DFT results

Formula & Symmetry & Case & Functional & Remark & top zone-centre optical mode [cm-1] \\
\hline
SnV$_{5}$ & #65 & - & PET-MAD-S 1.6 (machine-learned potential) & without LO-TO splitting & 317 \\
MgSbSe$_{2}$Br & #12 & - & r²SCAN & without LO-TO splitting & 274 \\
chalcopyrite CdSiAs$_{2}$ & #122 & - & B3LYP+SOC & without LO-TO splitting & 372 \\
CdCaAsCl & #166 & - & rVV10 & without LO-TO splitting & 229 \\
Cd$_{3}$Pd$_{2}$ & #164 & - & HSE03 & without LO-TO splitting & 173 \\
Zn$_{4}$BeSeTe$_{4}$ & #44 & (100) biaxial strain, ε$_{∥}$ = +1.5%, ε$_{⊥}$ = 0 & GGA-PBEsol & without LO-TO splitting & 454 \\
Pt$_{2}$Mo & #71 & uniaxial strain ε = -2% along [010] & GGA-PBEsol & without LO-TO splitting & 192 \\
Cu$_{2}$AgRu & #25 & - & GGA-PBEsol & without LO-TO splitting & 232 \\
KBe2BO3F2 & R32 & - & r²SCAN+D3(BJ) & without LO-TO splitting & 1316 \\
AuK$_{5}$Sb$_{2}$ & #166 & - & GGA-PBEsol & without LO-TO splitting & 171 \\
Pb$_{3}$S$_{2}$Se & #15 & (001) plane strained biaxially by -2.4% & GGA-PBEsol & without LO-TO splitting & 215 \\
LuYRbF$_{7}$ & #38 & - & PET-MAD-S 1.6+D3(BJ) (machine-learned potential) & without LO-TO splitting & 514 \\